* thermal ALD of TiSi₂ on Si-terminated C49-TiSi₂(021) (axes a < c < b) using Ti(C₆H₆)₂, SiCl₄ and H₂ dosed in that order, doses: 10 Pa for 2 s then 100 Pa for 10 s then 100 Pa for 10 s, with 5 s purges: a mean-field microkinetic model on optB88-vdW//rev-vdW-DF2 (worse than guessing on published processes) (remark: this model missed its lab check; growth from the precursor alone may be false; the model has no sink for the precursor's carbon, so any that stays limits growth; no growth of TiSi2, with solid SiC favoured; that may be false, as this functional puts deposition too far uphill; the lack of growth may be false, as a ligand can't leave in the model) net Si gain per ALD cycle at a substrate temperature of 100 °C 0.00 atoms/nm², net Ti gain per ALD cycle at a substrate temperature of 100 °C 0.00 atoms/nm², net Si gain per ALD cycle at a substrate temperature of 300 °C 0.00 atoms/nm², net Ti gain per ALD cycle at a substrate temperature of 300 °C 0.011 atoms/nm²
* thermally activated (plasma-free) ALD of Ti₅Si₃ on Ti₅Si₃(0001) exposing both Si and Ti, exposures in the order Ti(C₆H₆)₂, SiH₄, H₂, doses: 10 Pa for 2 s then 100 Pa for 10 s then 100 Pa for 10 s, with 5 s purges: a mean-field microkinetic model on optB88-vdW//rev-vdW-DF2 (worse than guessing on published processes) (remark: this model missed its lab check; growth from the precursor alone may be false; the model has no sink for the precursor's carbon, so any that stays limits growth; no growth of Ti5Si3, with solid SiC favoured; that may be false, as this functional puts deposition too far uphill) net Si gain per ALD cycle at a substrate temperature of 300 °C 0.00 atoms/nm², net Ti gain per ALD cycle at a substrate temperature of 300 °C 0.00 atoms/nm², net Si gain per ALD cycle at a substrate temperature of 400 °C 0.00 atoms/nm², net Ti gain per ALD cycle at a substrate temperature of 400 °C 0.00 atoms/nm²
* thermal ALD of TiSi on Si-terminated TiSi(210) (axes b < c < a) from Ti(CH3)2Cp2, then Si2H6, doses: 10 Pa for 2 s then 100 Pa for 10 s, with 5 s purges: a mean-field microkinetic model on optB88-vdW//rev-vdW-DF2 (worse than guessing on published processes) (remark: this model missed its lab check; growth from the precursor alone may be false; the model has no sink for the precursor's carbon, so any that stays limits growth; no growth of TiSi, with solid SiC favoured; that may be false, as this functional puts deposition too far uphill) net Si gain per ALD cycle at a substrate temperature of 100 °C 0.00 atoms/nm², net Ti gain per ALD cycle at a substrate temperature of 100 °C 0.00 atoms/nm², net Si gain per ALD cycle at a substrate temperature of 200 °C 0.00 atoms/nm², net Ti gain per ALD cycle at a substrate temperature of 200 °C 0.00 atoms/nm², net Si gain per ALD cycle at a substrate temperature of 400 °C 0.019 atoms/nm², net Ti gain per ALD cycle at a substrate temperature of 400 °C 0.0094 atoms/nm²
* thermal ALD of ZrSi2 on Si-terminated ZrSi2(021) (axes c < a < b) from Zr(N(CH3)2)3Cp, then SiH4, doses: 10 Pa for 2 s then 100 Pa for 10 s, with 5 s purges: a mean-field microkinetic model on rev-vdW-DF2 (worse than guessing on published processes) (remark: this model missed its lab check; the model has no sink for the precursor's carbon, so any that stays limits growth; no growth of ZrSi2, with solid Si3N4 favoured; that may be false, as this functional puts deposition too far uphill) net Si gain per ALD cycle at a substrate temperature of 100 °C 0.00 atoms/nm², net Zr gain per ALD cycle at a substrate temperature of 100 °C 0.00 atoms/nm², net Si gain per ALD cycle at a substrate temperature of 200 °C 0.00 atoms/nm², net Zr gain per ALD cycle at a substrate temperature of 200 °C 0.00 atoms/nm²